Computed values

r2SCAN+U gives Ti(SO3)2 (titanium(IV) sulfite) [P2_1/c] (absolute temperature 300 K) a lattice thermal conductivity κ_L in the a direction of 2.6 W m-1 K-1, a lattice thermal conductivity κ_l in the b direction of 2.0 W m-1 K-1 and a lattice thermal conductivity κ_l in the c direction of 1.3 W m-1 K-1.
r2SCAN+U predicts that NiCuP2O7 [C2] (absolute temperature 300 K) has a lattice thermal conductivity κ_L in the a direction of 1.2 W m-1 K-1.
r²SCAN gives Zn4B6O12Te [I-43m] (absolute temperature 300 K) a lattice thermal conductivity κ_L of 14 W m-1 K-1, a lattice thermal conductivity including grain-boundary scattering (100 nm grains) of 5.5 W m-1 K-1 and a lattice contribution to the thermal diffusivity of 6.0 mm²/s.
r²SCAN predicts that WZrMgO6 [P4_2nm] (absolute temperature 300 K) has a lattice thermal conductivity κ_L in the a direction of 3.1 W m-1 K-1, a lattice thermal conductivity κ_l in the b direction of 3.1 W m-1 K-1 and a lattice thermal conductivity κ_l in the c direction of 2.5 W m-1 K-1.
r²SCAN predicts that Cs2Al2O9P2 [P-1] (absolute temperature 300 K) has a lattice thermal conductivity κ_L of 1.5 W m-1 K-1, an isotopically pure lattice thermal conductivity of 1.5 W m-1 K-1, a lattice thermal conductivity including grain-boundary scattering (100 nm grains) of 1.4 W m-1 K-1, a lattice contribution to the thermal diffusivity of 0.92 mm²/s and a heat-capacity-weighted anharmonic phonon linewidth as a percentage of frequency of 3.4.
r2SCAN+U gives CoMgP4O12 [C2/c] (absolute temperature 600 K) a lattice thermal conductivity κ_L in the a direction of 1.5 W m-1 K-1, a lattice thermal conductivity κ_l in the b direction of 1.9 W m-1 K-1 and a lattice thermal conductivity κ_l in the c direction of 1.5 W m-1 K-1.
r2SCAN+U predicts that Y2CoS2O14Te2 [P-1] (absolute temperature 300 K) has a lattice thermal conductivity κ_L in the a direction of 2.5 W m-1 K-1, a lattice thermal conductivity κ_l in the b direction of 1.9 W m-1 K-1 and a lattice thermal conductivity κ_l in the c direction of 1.4 W m-1 K-1.
r²SCAN gives Cs2B12Cl12 (cesium dodecachlorododecaborate) [R-3] (absolute temperature 300 K) a lattice thermal conductivity κ_L of 0.18 W m-1 K-1, an isotopically pure lattice thermal conductivity of 0.18 W m-1 K-1, a lattice thermal conductivity including grain-boundary scattering (100 nm grains) of 0.17 W m-1 K-1, a lattice contribution to the thermal diffusivity of 0.15 mm²/s and a heat-capacity-weighted anharmonic phonon linewidth as a percentage of frequency of 2.7.
r2SCAN+rVV10 predicts that Cs2UO2Br4 (cesium uranyl bromide) [P2_1/c] (absolute temperature 300 K) has a lattice thermal conductivity κ_L in the a direction of 0.26 W m-1 K-1.
r²SCAN gives Ca2H3Br [P-3m1] (absolute temperature 300 K) a lattice thermal conductivity κ_L of 1.9 W m-1 K-1 and an isotopically pure lattice thermal conductivity of 1.9 W m-1 K-1.
r²SCAN predicts that thenardite (sodium sulfate) [Fddd] (absolute temperature 300 K) has a lattice thermal conductivity κ_L of 2.1 W m-1 K-1, an isotopically pure lattice thermal conductivity of 2.2 W m-1 K-1, a lattice thermal conductivity including grain-boundary scattering (100 nm grains) of 1.9 W m-1 K-1, a lattice contribution to the thermal diffusivity of 0.92 mm²/s and a heat-capacity-weighted anharmonic phonon linewidth as a percentage of frequency of 3.9.
r2SCAN+U predicts that Mo2Ca3Si3O12 [Ia-3d] (absolute temperature 300 K) has a lattice thermal conductivity κ_L of 6.1 W m-1 K-1, an isotopically pure lattice thermal conductivity of 6.2 W m-1 K-1, a lattice thermal conductivity including grain-boundary scattering (100 nm grains) of 4.4 W m-1 K-1, a lattice contribution to the thermal diffusivity of 2.5 mm²/s, a constant-volume volumetric heat capacity ρc_v of 2.49 MJ/(m³ K) and a heat-capacity-weighted anharmonic phonon linewidth as a percentage of frequency of 1.1.
r²SCAN gives AlAsO4 (aluminum arsenate) [I-4] (absolute temperature 600 K) a lattice thermal conductivity κ_L of 6.6 W m-1 K-1, an isotopically pure lattice thermal conductivity of 6.6 W m-1 K-1, a lattice thermal conductivity including grain-boundary scattering (100 nm grains) of 5.5 W m-1 K-1, a lattice contribution to the thermal diffusivity of 3.0 mm²/s and a heat-capacity-weighted anharmonic phonon linewidth as a percentage of frequency of 3.1.
r²SCAN predicts that KSn4P3O12 [R3c] (absolute temperature 300 K) has a lattice thermal conductivity κ_L of 0.99 W m-1 K-1, an isotopically pure lattice thermal conductivity of 0.99 W m-1 K-1, a lattice thermal conductivity including grain-boundary scattering (100 nm grains) of 0.83 W m-1 K-1, a lattice contribution to the thermal diffusivity of 0.58 mm²/s and a heat-capacity-weighted anharmonic phonon linewidth as a percentage of frequency of 3.1.
r2SCAN+U gives CaNi3(CO3)4 [R32] (at 300 K) a lattice thermal conductivity κ_l in the c direction of 3.8 W m-1 K-1.
r2SCAN+U predicts that FeGa2P3O12 [C2] (absolute temperature 300 K) has a lattice thermal conductivity κ_L of 3.5 W m-1 K-1, an isotopically pure lattice thermal conductivity of 3.5 W m-1 K-1, a lattice thermal conductivity including grain-boundary scattering (100 nm grains) of 2.5 W m-1 K-1, a lattice contribution to the thermal diffusivity of 1.7 mm²/s and a heat-capacity-weighted anharmonic phonon linewidth as a percentage of frequency of 2.0.
r2SCAN+U gives MnMgLa2O6 [R-3] (absolute temperature 300 K) a lattice thermal conductivity κ_L of 2.8 W m-1 K-1, an isotopically pure lattice thermal conductivity of 2.8 W m-1 K-1, a lattice thermal conductivity including grain-boundary scattering (100 nm grains) of 2.5 W m-1 K-1, a lattice contribution to the thermal diffusivity of 1.0 mm²/s, a constant-volume volumetric heat capacity ρc_v of 2.77 MJ/(m³ K) and a heat-capacity-weighted anharmonic phonon linewidth as a percentage of frequency of 2.9.
r²SCAN predicts that RbAuSe2O8 [C2/m] (absolute temperature 300 K) has a lattice thermal conductivity κ_l in the b direction of 2.9 W m-1 K-1.
r²SCAN predicts that Y2Mo3O12 [Pba2] (at 300 K) has a lattice thermal conductivity κ_L in the a direction of 1.2 W m-1 K-1, a lattice thermal conductivity κ_l in the b direction of 1.3 W m-1 K-1 and a lattice thermal conductivity κ_l in the c direction of 1.1 W m-1 K-1.
r²SCAN predicts that GaPO3S [P1] (absolute temperature 600 K) has a lattice thermal conductivity κ_L of 4.4 W m-1 K-1, an isotopically pure lattice thermal conductivity of 4.4 W m-1 K-1, a lattice thermal conductivity including grain-boundary scattering (100 nm grains) of 3.3 W m-1 K-1, a lattice contribution to the thermal diffusivity of 2.0 mm²/s and a heat-capacity-weighted anharmonic phonon linewidth as a percentage of frequency of 3.0.
r2SCAN+U gives Mn2(SO4)3 [R-3] (at 600 K) a lattice thermal conductivity κ_L in the a direction of 1.4 W m-1 K-1, a lattice thermal conductivity κ_l in the b direction of 1.4 W m-1 K-1 and a lattice thermal conductivity κ_l in the c direction of 1.2 W m-1 K-1.
r²SCAN predicts that α-quartz-type beryllium fluoride (absolute temperature 300 K) has a lattice thermal conductivity κ_L of 3.8 W m-1 K-1, an isotopically pure lattice thermal conductivity of 3.8 W m-1 K-1, a lattice thermal conductivity including grain-boundary scattering (100 nm grains) of 3.3 W m-1 K-1, a lattice contribution to the thermal diffusivity of 1.5 mm²/s and a heat-capacity-weighted anharmonic phonon linewidth as a percentage of frequency of 2.6.
r²SCAN predicts that monoclinic libethenite (copper hydroxyphosphate) (absolute temperature 300 K) has a lattice thermal conductivity κ_L in the a direction of 1.3 W m-1 K-1 and a lattice thermal conductivity κ_l in the b direction of 0.95 W m-1 K-1.
r²SCAN gives BaZn2P2O8 [P2_1/c] (absolute temperature 300 K) a lattice thermal conductivity κ_L in the a direction of 1.5 W m-1 K-1, a lattice thermal conductivity κ_l in the b direction of 1.4 W m-1 K-1 and a lattice thermal conductivity κ_l in the c direction of 1.5 W m-1 K-1.
r²SCAN gives ThB2O5 [C2/c] (absolute temperature 300 K) a lattice thermal conductivity κ_L in the a direction of 3.4 W m-1 K-1, a lattice thermal conductivity κ_l in the b direction of 2.5 W m-1 K-1 and a lattice thermal conductivity κ_l in the c direction of 2.3 W m-1 K-1.
r²SCAN gives RbBO2 (rubidium metaborate) [R-3c] (absolute temperature 300 K) a lattice thermal conductivity κ_L in the a direction of 0.93 W m-1 K-1, a lattice thermal conductivity κ_l in the b direction of 0.93 W m-1 K-1 and a lattice thermal conductivity κ_l in the c direction of 0.67 W m-1 K-1.
r²SCAN predicts that TiBiSbO6 [P-31c] (absolute temperature 300 K) has a lattice thermal conductivity κ_L of 2.1 W m-1 K-1, an isotopically pure lattice thermal conductivity of 2.1 W m-1 K-1, a lattice thermal conductivity including grain-boundary scattering (100 nm grains) of 1.9 W m-1 K-1, a lattice contribution to the thermal diffusivity of 0.84 mm²/s and a heat-capacity-weighted anharmonic phonon linewidth as a percentage of frequency of 4.0.
r²SCAN predicts that AlKP4O12 [C2/m] (absolute temperature 300 K) has a lattice thermal conductivity κ_L in the a direction of 2.4 W m-1 K-1, a lattice thermal conductivity κ_l in the b direction of 1.3 W m-1 K-1 and a lattice thermal conductivity κ_l in the c direction of 2.5 W m-1 K-1.
r²SCAN predicts that Zr(C2O4)(OH)2 [C2/c] (absolute temperature 300 K) has a lattice thermal conductivity κ_L in the a direction of 9.0 W m-1 K-1, a lattice thermal conductivity κ_l in the b direction of 2.7 W m-1 K-1 and a lattice thermal conductivity κ_l in the c direction of 6.3 W m-1 K-1.
r2SCAN+rVV10 gives VCuO4 [Imma] (absolute temperature 600 K) a lattice thermal conductivity κ_L in the a direction of 8.2 W m-1 K-1, a lattice thermal conductivity κ_l in the b direction of 3.6 W m-1 K-1 and a lattice thermal conductivity κ_l in the c direction of 0.72 W m-1 K-1.
r²SCAN gives SnSbO4 [Cmmm] (absolute temperature 300 K) a lattice thermal conductivity κ_L of 7.3 W m-1 K-1, an isotopically pure lattice thermal conductivity of 7.3 W m-1 K-1, a lattice thermal conductivity including grain-boundary scattering (100 nm grains) of 5.4 W m-1 K-1, a lattice contribution to the thermal diffusivity of 2.9 mm²/s and a heat-capacity-weighted anharmonic phonon linewidth as a percentage of frequency of 2.7.
r²SCAN gives BaP2O6 [P21/c] (at 300 K) a lattice thermal conductivity κ_L in the a direction of 1.1 W m-1 K-1, a lattice thermal conductivity κ_l in the b direction of 1.8 W m-1 K-1 and a lattice thermal conductivity κ_l in the c direction of 1.2 W m-1 K-1.